DFT results

GGA-PBEsol predicts that BaTl2MoWO8 (space group R3m) has an atomic volume of 17.7 Å³/atom.
r²SCAN predicts that the potassium niobium sulfide KNbS$_2$ (space group P$\bar{6}$m2) has a formation enthalpy of -1.41 eV atom⁻¹.
GGA-PBEsol predicts that Cd$_3$S$_3$TeZn (space group P3m1) (under uniaxial strain of -2% in the [11$\bar{2}$0] direction) has an atomic volume of 25.3 Å³/atom.
GGA-PBEsol gives the Fe-Ni compound Fe$_3$Ni$_5$ (space group P4/mmm) a net spin moment of 1.34 μB per atom.
GGA-PBEsol gives the calcium hafnium oxide Ca$_2$HfO$_4$ (space group I4/mmm) an atomic volume of 14.0 Å³/atom.
PET-OMat-S (machine-learned potential) gives the hafnium gallium carbide Hf$_3$GaC (space group Pm$\bar{3}$m) an atomic volume of 17.6 Å³/atom.
HSE06 predicts that BaSeF6 (space group C2) (on the lattice of BaSF6) has a calculated VBM–CBM gap of 6.11 eV.
r2SCAN+SOC gives the Ca-La-In compound Ca$_2$LaIn$_9$ (space group I4/mmm) (I4/mmm ordering, 67% unlike pairs) (remark: doubtful: it includes the strain energy of another functional's geometry) a ΔE relative to the P4/mmm configuration of 4.206 meV/atom.
HSE06 gives wurtzite beryllium oxide (+5.4% [11$\bar{2}$0]/[1$\bar{1}$00] shear strain) a nearest-neighbor distance averaged over all atoms of 1.626 Å, a minimum first-shell coordination distance d$_{min}$ of O of 1.626 Å and a distance from O to its farthest first-shell neighbor of 1.658 Å.
r²SCAN gives the Ni-Rh-Al compound Ni$_2$RhAl$_3$ (space group P3m1) an elastic constant C$_{33}$ of 351.0 GPa, an elastic constant C$_{44}$ of 64.50 GPa, a Poisson's ratio (Hill) of 0.299, a polycrystalline longitudinal elastic wave velocity v$_l$ of 6.331 km s⁻¹, a polycrystalline shear wave velocity of 3.390 km s⁻¹ and an elastic Debye temperature θ$_D$ of 478.4 K.
SevenNet-l3i5 (machine-learned potential) predicts that the barium iridium aluminum oxide BaIrAlO$_6$ (space group P$\bar{3}$1c) has a compression modulus of 81 GPa.
MACE-MPA-0 (machine-learned potential) predicts that Ta5Ru (space group C2/m) (-1% biaxial strain in the (001) plane) has an atomic volume of 17.2 Å³/atom.
r²SCAN predicts that Mn6CN2 (space group P-31m) (at p = 10 GPa) (remark: doubtful) has an atomic volume of 9.6 Å³/atom.
r2SCAN+rVV10 predicts that H$_8$N$_2$S$_2$Sn$_4$ (space group C2/c) (ε$_{biax}$ = +2% in the (001) plane, all other strains zero) has a CBM effective mass of 0.69 m_0.
PET-OMat-S (machine-learned potential) gives the manganese palladium nitride MnPdN$_2$ (space group I$\bar{4}$2d) an atomic volume of 11.3 Å³/atom.
r²SCAN predicts that CoPd5 (space group P-62m) (spins parallel) has a net spin moment of 0.68 μB per atom.